* adatom-reconstructed clean Si(111)-2×2, reaction SiH2Cl2(g) → SiHCl2* + H* (dissociative adsorption; SiHCl2 goes to the Si adatom and H to the Si rest atom) at an adatom and the nearest rest atom (bare Si and bare Si), cell cross-section 1.54 nm² parallel to the surface: HSE06-D3(BJ)//r²SCAN+rVV10 (remark: not checked against measurements) precursor-state adsorption energy before reaction (negative = bound) -0.53 eV, ΔE_rxn from the separated reactants to the product -2.13 eV
* low-cristobalite SiO2(101) surface with 4.9 F per 100 Å², etch step (*O)2SiF2 + FNO(g) → (*O)SiF3 + *ONO (FNO breaking the Si-O back bond; once the site has reacted with 1 HF), computational cell spanning 1.63 nm² in the surface plane: r²SCAN+rVV10 (remark: not checked against measurements) adsorption energy of the pre-reaction complex (negative if exothermic) -0.21 eV, reaction energy ΔE_r (product relative to isolated reactants) -0.29 eV, net energy change from non-interacting reactants to product at the preferred site among those tested -0.39 eV